{"compound": "Hf12Te3S", "space_group": "P1", "method": "DFT-PBEsol", "formation energy from the elements [eV atom⁻¹]": -0.47}
{"compound": "SrGeF", "system": "(11-20) film, about 8 Å thick (on the ordered crystal's own axes), with Si for the outermost Ge", "method": "BLYP", "ionization energy [eV]": 2.56}
{"compound": "TiSiGe", "space_group": "Fdd2", "method": "vdW-DF2", "DOS near EF (about ±0.4 eV) [states/eV per atom]": 0.376}
{"compound": "Sb2AsTe2", "space_group": "C2/m", "method": "HSE06+D3(BJ)", "DOS near EF (about ±0.4 eV) [states/eV per atom]": 0.133}
{"compound": "MgCd2Zn4S7", "space_group": "Cm", "system": "neutral Cd vacancy (V_{Cd}) (site 1 of 2), pure-element reservoirs, 28-atom supercell", "method": "r2SCAN+D3(BJ)", "energy of formation [eV]": 4.49}
{"compound": "Sn2Si5Ge7", "space_group": "P1", "system": "neutral Ge-on-Si antisite (site 1 of 5), 28-atom cell", "method": "GW (G0W0 from r2SCAN)", "calculated maximum gap around the Fermi energy [eV]": 0.842, "calculated gap between the highest occupied and lowest unoccupied levels [eV]": 0.842}
{"compound": "SbTe", "space_group": "P-3m1", "system": "Bi dopant on a Sb site (Bi_{Sb}) (site 1 of 3), 1 out of 24", "method": "DFT (LDA)", "calculated gap between the highest occupied and lowest unoccupied levels [eV]": 0.000}
{"compound": "Hf2Nb2Se3STe4", "space_group": "P1", "method": "rVV10", "remark": "doubtful: the average over energy may be far from the value at the Fermi level itself, and can even change the other way", "DOS near EF (about ±0.4 eV) [states/eV per atom]": 0.533}
{"compound": "Ni5ZnAl2", "space_group": "Cmmm", "method": "DFT-HSE06", "DOS near EF (about ±0.4 eV) [states/eV per atom]": 0.212}
{"compound": "La2PbCl2", "space_group": "P-3m1", "system": "neutral Cl vacancy (V_{Cl}), periodic cell with 30 atoms", "method": "DD-RSH-CAM", "calculated maximum gap around the Fermi energy [eV]": 0.275, "calculated gap between the highest occupied and lowest unoccupied levels [eV]": 0.000}
{"compound": "La12AgAl3", "space_group": "P4/mmm", "method": "r2SCAN+rVV10+SOC", "DOS near EF (about ±0.4 eV) [states/eV per atom]": 1.180}
{"compound": "RuCo2Cu(100) surface", "space_group": "I-4m2", "system": "film thickness 7.0 Å", "method": "rMS-RPBEl", "remark": "doubtful: it includes the strain energy of another functional's geometry", "γ_surf [J m-2]": 2.24}
{"compound": "Ga2AlBAs4(010) surface", "space_group": "Cm", "system": "film thickness 9.6 Å", "method": "WC", "ionization energy [eV]": 5.02}
{"compound": "Cs2AuH5(100) surface", "space_group": "I4mm", "system": "film thickness 9.3 Å", "method": "DFT-HSE06", "conduction band minimum below the vacuum level [eV]": 1.17}
{"compound": "CdHg4Se3Te2(100) surface", "space_group": "Imm2", "system": "film thickness 4.5 Å", "method": "DFT (LDA)", "remark": "doubtful: it includes the strain energy of another functional's geometry", "γ_surf [J m-2]": 0.33}
{"compound": "MgAg4Al2(0001) surface", "space_group": "R-3m", "system": "film thickness 6.9 Å", "method": "WC", "remark": "doubtful", "electron work function [eV]": 3.80}
{"compound": "SrNiF4", "system": "(010)-oriented slab, slab thickness of about 7 Å, indexed in the ordered cell, F atoms nearest the surface replaced with Br", "method": "vdW-DF-cx", "conduction band minimum below the vacuum level [eV]": 5.83}
{"compound": "Y5Ge3", "space_group": "P63/mcm", "system": "Cr dopant on a Ge site (Cr_{Ge}), 1 out of 12", "method": "DFT-r2SCAN", "remark": "doubtful", "total spin moment ms of the cell [Bohr magnetons]": 3.708}
{"compound": "Ru2ZnO6(100) surface", "space_group": "P42/mnm", "system": "film thickness 9.1 Å", "method": "HSE12s", "remark": "doubtful: the run may have ended in a false, metastable or unconverged electronic or spin state", "calculated energy band gap [eV]": 0.00}
{"compound": "Cd5OS4", "space_group": "I-4m2", "system": "(100) surface, 6.1 Å film", "method": "DFT-PBEsol", "remark": "doubtful: the cells may differ in a second way, such as a distortion that only some of them made, so their differences needn't come from the stated change", "γ_surf [J m-2]": 0.50}
{"compound": "Ba2CuSi3", "space_group": "Fmmm", "method": "DFT (LDA)", "remark": "doubtful: it includes the strain energy of another functional's geometry", "formation energy from the elements [eV atom⁻¹]": -0.46}
{"compound": "KBaSb", "space_group": "P31m", "system": "neutral Ba vacancy, 27-atom cell", "method": "DD-r2SCANH", "remark": "doubtful", "total spin moment ms of the cell [Bohr magnetons]": 2}
{"compound": "CdSnS2", "space_group": "P4/mmm", "system": "In substituting for Sn, 1 in 8", "method": "SevenNet-l3i5 (machine-learned potential)", "remark": "doubtful: it includes the strain energy of another functional's geometry", "substitution energy E_sub [eV]": -0.12}
{"compound": "LaVO4", "space_group": "I41/a", "system": "neutral O interstitial, 48-atom cell, from the pure elements", "method": "r2SCAN+D3(BJ)", "energy of formation [eV]": 1.39}